Mn3AlAs3 (space group #8) / r2SCAN / formation energy from the elements: -0.41 eV/atom
TiMn3RuP4 (space group #11) / r²SCAN+rVV10 / formation energy from the elements: -0.72 eV/atom
In2TaO5 (space group #2) / r2SCAN / formation energy from the elements: -2.32 eV/atom
ScGeO2(BO3) (space group #14) / r2SCAN / formation energy from the elements: -2.70 eV/atom
CuSiO3 (space group Pmma) / r2SCAN / formation energy from the elements: -2.06 eV/atom
gallium phosphate (space group #215) / r2SCAN / formation energy from the elements: -2.06 eV/atom [observed: GaPO4 (trigonal, P3121): formation enthalpy -1413 kJ/mol]
AuScGeO5 (space group #2) / r2SCAN / formation energy from the elements: -1.89 eV/atom
Sm4Lu2O9 (space group C2/m) / r²SCANh / formation energy from the elements: -3.79 eV/atom
rhombohedral antimony selenide / r²SCAN+rVV10 / formation energy from the elements: -0.27 eV/atom [observed: Sb2Se3 (Pnma): formation enthalpy -127.7 kJ/mol (298 K)]
BiSc3F6 (space group #63) / r²SCAN+rVV10 / formation energy from the elements: -3.47 eV/atom
Li2Cr2[BO2(OH)]3(BO3) (space group #1) / r²SCAN+U / formation energy from the elements: -2.15 eV/atom
Cu2MoTe4 (space group #121), NSP calculation / r²SCAN+rVV10 / formation energy from the elements: -0.12 eV/atom
Sc2SbTe5 (space group #10) / r²SCAN+rVV10 / formation energy from the elements: -0.86 eV/atom
BiGaTiS5 (space group #11) / r²SCAN+rVV10 / formation energy from the elements: -0.92 eV/atom
PtInS4 (space group #147) / r²SCAN+rVV10 / formation energy from the elements: -0.50 eV/atom
Ti3Te7 (space group C2/m) / r²SCAN+rVV10 / formation energy from the elements: -0.74 eV/atom
Ta3N4 (space group #62) / r2SCAN / formation energy from the elements: -1.32 eV/atom
SrLa4Ge2BiO (space group #140) / r2SCAN / formation energy from the elements: -1.49 eV/atom
Cu3AlO6 (space group #206) / r2SCAN / formation energy from the elements: -1.19 eV/atom
GaNbMoO7 (space group #33) / r²SCAN+rVV10 / formation energy from the elements: -2.35 eV/atom
ZrRu2O7 (space group #65) / r²SCAN+rVV10 / formation energy from the elements: -1.71 eV/atom
MgWMo2Se6 (space group #12) / r²SCAN+rVV10 / formation energy from the elements: -0.74 eV/atom
MnAl2VS5 (space group #6) / r2SCAN / formation energy from the elements: -1.22 eV/atom
Mg2InC (space group P3m1) / r2SCAN / formation energy from the elements: -0.05 eV/atom
Pd8Si (space group #12) / r2SCAN / formation energy from the elements: -0.27 eV/atom
Ba5TbTe3 (space group #2) / r2SCAN / formation energy from the elements: -1.38 eV/atom
ScAs3Se6 (space group C2/m) / r²SCAN+rVV10 / formation energy from the elements: -0.58 eV/atom
Ti3AuSb5 (space group P4/mmm) / r²SCAN+rVV10 / formation energy from the elements: -0.17 eV/atom
Mn2MoF7 (space group #9) / r²SCAN+U / formation energy from the elements: -2.83 eV/atom
CuVMoI6 (space group #84) / r²SCAN+U+rVV10 / formation energy from the elements: -0.46 eV/atom
Ti4CrZn3Ga8 (space group #123) / PBEsol / formation energy from the elements: -0.38 eV/atom
alpha-tin selenide (space group #62) / r2SCAN / formation energy from the elements: -0.46 eV/atom [observed: formation enthalpy -88.7 kJ/mol (298.15 K)]